Simulation summary

RuGaF$_{6}$ in R-3, neutral Cu interstitial ($\mathrm{Cu_{i}}$), 32-atom supercell | DFT (r2SCAN) | largest shift of a host atom: 0.173 Å
Co$_{4}$NiSi$_{5}$ in P4/m, neutral Si on the Co site ($\mathrm{Si_{Co}}$), 30-atom supercell | DFT (r2SCAN) | largest shift of a host atom: 0.374 Å
PtNi$_{5}$Al$_{6}$ in Pmmm, neutral O interstitial ($\mathrm{O_{i}}$), 24-atom supercell | DFT (r2SCAN) | largest shift of a host atom: 0.345 Å
AcMnOTe2 in C2/m, neutral Ac interstitial, 30-atom cell | DFT (r2SCAN) (remark: not the ground state) | largest shift of a host atom: 2.182 Å
RbHg2F5 in Immm, neutral Li interstitial, 32-atom cell | DFT (r2SCAN) | largest shift of a host atom: 0.279 Å
In$_{3}$GaAs$_{3}$Sb in P1, neutral interstitial Ga ($\mathrm{Ga_{i}}$), 32-atom supercell | DFT (r2SCAN) (remark: doubtful: the result may have an error that comes from the set-up or the analysis) | largest shift of a host atom: 2.663 Å
YRhAu$_{2}$ in I4/mmm, neutral interstitial Rh ($\mathrm{Rh_{i}}$), 36-atom supercell | DFT (r2SCAN) | largest shift of a host atom: 1.095 Å
ZnAl$_{2}$Se$_{4}$ in P-42m, neutral interstitial Al ($\mathrm{Al_{i}}$), 56-atom supercell | DFT (r2SCAN) | largest shift of a host atom: 0.312 Å
Au$_{8}$Al in C2/m, neutral C interstitial ($\mathrm{C_{i}}$), 27-atom supercell | DFT-PBEsol | largest shift of a host atom: 0.470 Å
InGa$_{2}$P$_{3}$ in P-4m2, neutral H interstitial ($\mathrm{H_{i}}$), 24-atom supercell | DFT (r2SCAN) | largest shift of a host atom: 0.407 Å
RbCrCl$_{3}$ in C2/c, neutral H interstitial ($\mathrm{H_{i}}$), 40-atom supercell | DFT (r2SCAN) (remark: not the ground state) | largest shift of a host atom: 0.853 Å
MgCdZn$_{3}$O$_{5}$ in Cm, neutral interstitial Mg ($\mathrm{Mg_{i}}$), 30-atom supercell | DFT (r2SCAN) | largest shift of a host atom: 0.898 Å
Au2Cu4Sn3Bi3 in P3m1, neutral B interstitial, 36-atom cell | DFT (r2SCAN) | largest shift of a host atom: 2.622 Å
YCuIn$_{5}$ in P4/mmm, neutral interstitial Y ($\mathrm{Y_{i}}$), 28-atom supercell | DFT (r2SCAN) | largest shift of a host atom: 0.671 Å
La$_{2}$MoO$_{6}$ in P2$_{1}$/c, neutral interstitial La ($\mathrm{La_{i}}$), 36-atom supercell | hybrid DFT (HSE06) | largest shift of a host atom: 0.603 Å
BaBi$_{4}$O$_{6}$Cl$_{2}$ in I4/mmm, neutral O vacancy ($\mathrm{V_{O}}$) (next to 2 Bi), 26-atom supercell | r²SCAN+D3(BJ) | largest shift of a host atom: 0.447 Å
Mg14GaSn in Amm2, neutral H interstitial, 32-atom cell | DFT (r2SCAN) | largest shift of a host atom: 0.200 Å
LiAg$_{3}$I$_{4}$ in I-42m, neutral interstitial Li ($\mathrm{Li_{i}}$), 32-atom supercell | DFT (r2SCAN) | largest shift of a host atom: 0.181 Å
TiNi$_{2}$Al$_{5}$ in I4/mmm, neutral He interstitial ($\mathrm{He_{i}}$), 32-atom supercell | DFT (r2SCAN) | largest shift of a host atom: 0.211 Å
Hf$_{4}$Ir$_{3}$Zn in I4/mmm, neutral B interstitial ($\mathrm{B_{i}}$), 32-atom supercell | DFT (r2SCAN) | largest shift of a host atom: 0.397 Å
CaMoSiO$_{5}$ in C2/c, neutral O vacancy ($\mathrm{V_{O}}$) (site 2 of 3), 32-atom supercell | DFT-PBEsol | largest shift of a host atom: 0.295 Å
PdF$_{5}$ in C2/c, neutral interstitial F ($\mathrm{F_{i}}$), 36-atom supercell | r²SCAN+D3(BJ) | largest shift of a host atom: 1.323 Å
SrAu$_{11}$Cu in P-1, neutral H interstitial ($\mathrm{H_{i}}$), 26-atom supercell | DFT (r2SCAN) | largest shift of a host atom: 0.126 Å
HfZrSbAs in P-3m1, neutral interstitial Sb ($\mathrm{Sb_{i}}$), 32-atom supercell | DFT (r2SCAN) | largest shift of a host atom: 3.202 Å